La5Ga2 in C2/c, no. 15 / r2SCAN+D3(BJ) / electronic density of states near the Fermi level (within about 0.4 eV): 1.086 states/eV per atom
Ta2NbMoTe8 in Imm2, no. 44, P_Te (site 4 of 4), 3.12% P / rVV10 (remark: doubtful: the cells may differ in a second way, such as a distortion that only some of them made, so their differences needn't come from the stated change) / electronic density of states near the Fermi level (within about 0.4 eV): 0.655 states/eV per atom
ScIrCoIn in F-43m, no. 216, neutral In_Sc, 32-atom cell / r2SCAN-L / electronic density of states near the Fermi level (within about 0.4 eV): 0.497 states/eV per atom
Mg4RhGa in I4/mcm, no. 140, Pb_Ga, 1 in 4 / HSE06 / electronic density of states near the Fermi level (within about 0.4 eV): 0.301 states/eV per atom
Hf3InN in Cmcm, no. 63 / optB88-vdW / electronic density of states near the Fermi level (within about 0.4 eV): 0.496 states/eV per atom
orthorhombic MnNiGe in Pnma / N12 / electronic density of states near the Fermi level (within about 0.4 eV): 0.571 states/eV per atom / spin polarisation of the electronic states near the Fermi level: -43.37 % / largest atomic spin magnetic moment: 2.920 Bohr magnetons
La2InGe in Amm2, no. 38, neutral In_La (next to 3 Ge and 4 In), 28-atom cell / PBEsol / electronic density of states near the Fermi level (within about 0.4 eV): 0.830 states/eV per atom
Co3Cu5 in R-3m, no. 166, Pd_Cu (next to 6 Co and 6 Cu), 20% Pd / PBEsol / electronic density of states near the Fermi level (within about 0.4 eV): 0.874 states/eV per atom / spin polarisation of the electronic states near the Fermi level: -60.31 % / net spin magnetic moment per cell: 5.372 Bohr magnetons / largest atomic spin magnetic moment: 1.774 Bohr magnetons
In8N3As5 in I-4m2 / PBEsol / electronic density of states near the Fermi level (within about 0.4 eV): 0.243 states/eV per atom
Ca3Pt2Ge3 in P21/m, neutral Pt interstitial, 32-atom cell / PBEsol / electronic density of states near the Fermi level (within about 0.4 eV): 0.482 states/eV per atom
VNbW2O10 in P4mm, no. 99, neutral v_O (next to 1 Nb), 28-atom cell / PBEsol / electronic density of states near the Fermi level (within about 0.4 eV): 0.331 states/eV per atom / spin polarisation of the electronic states near the Fermi level: 13.15 % / largest atomic spin magnetic moment: 0.517 Bohr magnetons
Mg2GdAg in I4/mmm, no. 139, Zn_Mg, 1 in 16 / PBEsol / electronic density of states near the Fermi level (within about 0.4 eV): 1.049 states/eV per atom / net spin magnetic moment per cell: 0.001 Bohr magnetons / largest atomic spin magnetic moment: 7.160 Bohr magnetons
Hf4ZnInC2 in P-6m2 / BEEF-vdW / electronic density of states near the Fermi level (within about 0.4 eV): 0.492 states/eV per atom
Fe2Al3 in I4/mmm, no. 139, neutral V_Fe, 25-atom cell / LDA / electronic density of states near the Fermi level (within about 0.4 eV): 0.912 states/eV per atom / net spin magnetic moment per cell: 0.000 Bohr magnetons / largest atomic spin magnetic moment: 0.000 Bohr magnetons
Pd3CuO in Pm-3m, no. 221 / r²SCAN / electronic density of states near the Fermi level (within about 0.4 eV): 0.522 states/eV per atom
Sr2PdGa3 in P-6m2 / HSE06 / electronic density of states near the Fermi level (within about 0.4 eV): 0.456 states/eV per atom
L12 Pt3Sn in Pm-3m, no. 221, Zn_Pt, 1 in 24 / r2SCAN+D3(BJ) / electronic density of states near the Fermi level (within about 0.4 eV): 0.290 states/eV per atom
Rh3CuAl2 in P4/mmm, neutral Al vacancy, 24-atom cell / PBEsol / electronic density of states near the Fermi level (within about 0.4 eV): 0.794 states/eV per atom
Ga3AlN2P2 in R3m, no. 160 / r²SCAN / electronic density of states near the Fermi level (within about 0.4 eV): 0.063 states/eV per atom
Y2Cu4SnGe3 in C222, no. 21, Pt_Cu (site 3 of 3), 1 in 12 / HSE06 / electronic density of states near the Fermi level (within about 0.4 eV): 0.269 states/eV per atom
CaMgZn2Al2 in P-3m1, no. 164 / r2SCAN+SOC / electronic density of states near the Fermi level (within about 0.4 eV): 0.348 states/eV per atom
Y2PtSi3 in P6/mmm, no. 191, Ge_Si, 1 in 12 / HSE06 / electronic density of states near the Fermi level (within about 0.4 eV): 0.274 states/eV per atom
Ti2Co2Ni2GaAl in P-4m2, no. 115 / r2SCAN+rVV10 / electronic density of states near the Fermi level (within about 0.4 eV): 0.315 states/eV per atom / spin polarisation of the electronic states near the Fermi level: 39.45 % / largest atomic spin magnetic moment: 1.414 Bohr magnetons
Pt2In3 in P-3m1, no. 164 / r2SCAN+SOC / electronic density of states near the Fermi level (within about 0.4 eV): 0.217 states/eV per atom